Calculated properties

Q: What does DFT-r2SCAN give for NbC (P63mc) (remark: doubtful)?
A: The heat of formation is -0.2 eV per atom.
When NbC (Fm-3m) is measured, the formation enthalpy is -138 kJ/mol (298 K).

Q: What does DFT-r2SCAN give for hexagonal ZrSiC2 (P63mc)?
A: The heat of formation is -0.1 eV per atom.

Task: estimate the DFT-PBE result for monoclinic HfWTe4 (P2/m) (remark: doubtful: it includes the strain energy of another functional's geometry).
Answer: heat of formation -0.3 eV per atom

Q: What does PET-OMat-S+D3(BJ) (machine-learned potential) give for tetragonal ordered HgSe0.8Te0.2 (I-4m2)?
A: The heat of formation is -0.1 eV per atom.

Q: What does AM05 give for orthorhombic Au5PdSn2 (Pmm2) (remark: doubtful: it includes the strain energy of another functional's geometry)?
A: The heat of formation is -0.1 eV per atom.

Q: What does PET-OMat-S (machine-learned potential) give for rhombohedral Sb2Te3 (R-3m) (remark: doubtful: it includes the strain energy of another functional's geometry)?
A: The heat of formation is -0.1 eV per atom.
Experiment gives it a formation enthalpy of -56.5 kJ/mol (rhombohedral, 298 K).

Q: What does DFT-PBEsol give for hexagonal Pd3Ni3GeSi2 (P-6) (remark: doubtful: it includes the strain energy of another functional's geometry)?
A: The heat of formation is -0.6 eV per atom.

Q: What does DFT-PBEsol give for PbZrO3 (P4mm)?
A: The heat of formation is -2.6 eV per atom.

Task: estimate the DFT-PBEsol result for monoclinic SrHfH6 (C2/m) (remark: doubtful: it includes the strain energy of another functional's geometry).
Answer: heat of formation -0.4 eV per atom

Q: What does PET-MAD-S 1.6+D3(BJ) (machine-learned potential) give for β-CuBr?
A: The heat of formation is -0.4 eV per atom.
In experiments on CuBr (cubic, F-43m), the formation enthalpy is -105 kJ/mol.

Q: What does PBEsol+D3 give for trigonal Mg2CdPAs (P3m1) (remark: doubtful: it includes the strain energy of another functional's geometry)?
A: The heat of formation is -0.5 eV per atom.

Q: What does SevenNet-l3i5 (machine-learned potential) give for trigonal EuSiSb2 (P3m1) (remark: doubtful: it relaxed to a cell whose proportions differ from the given one's by over 8%)?
A: The heat of formation is -0.1 eV per atom.

Task: estimate the PET-OMat-S (machine-learned potential) result for rhombohedral In5Al2P4As3 (R3m).
Answer: heat of formation -0.3 eV per atom

Q: What does WC give for orthorhombic AlTaO4 (Cmmm)?
A: The heat of formation is -3.1 eV per atom.

Task: estimate the PET-OMat-S+D3(BJ) (machine-learned potential) result for hexagonal SiC (P63/mmc).
Answer: heat of formation 0.3 eV per atom
When SiC (cubic, beta, F-43m) is measured, the formation enthalpy is -0.338 eV/atom (298.15 K).

Task: estimate the DFT-r2SCAN result for orthorhombic CoSi (Pnma) (remark: doubtful: it includes the strain energy of another functional's geometry).
Answer: heat of formation -0.4 eV per atom
Experiment gives CoSi (P213) a formation enthalpy of -100 kJ/mol, or -0.52 eV/atom (298 K).

Q: What does DFT-PBEsol give for orthorhombic Pd2GaSb (Pmn21)?
A: The heat of formation is -0.5 eV per atom.

Q: What does DFT-PBE give for cubic CaCo2O4 (Fd-3m) (remark: doubtful: it includes the strain energy of another functional's geometry)?
A: The heat of formation is -1.5 eV per atom.

Q: What does DFT-PBE give for ScCu3Al2O6 (C2/m) (remark: doubtful: it includes the strain energy of another functional's geometry)?
A: The heat of formation is -2.1 eV per atom.

Task: estimate the DFT-PBE result for hexagonal Na6CTe (P-6m2) (remark: doubtful: it includes the strain energy of another functional's geometry).
Answer: heat of formation 0.2 eV per atom

Q: What does RPBE+D3 give for wurtzite GaP?
A: The heat of formation is -0.4 eV per atom.
As measured, GaP (F-43m) has a formation enthalpy of -24 kcal/mol (298 K).

Q: What does PBE+U give for tetragonal GdAu3Ge (P4/nmm)?
A: The heat of formation is -0.5 eV per atom.

Q: What does rev-vdW-DF2 give for orthorhombic Rb2Pd3Te4 (Fddd)?
A: The heat of formation is -0.6 eV per atom.

Q: What does DFT-PBEsol give for ZrSiO4 (P321)?
A: The heat of formation is -2.9 eV per atom.
Experiment gives ZrSiO4 (zircon, I41/amd) a formation enthalpy of -2033.4 kJ/mol, or -3.5125 eV/atom (298 K).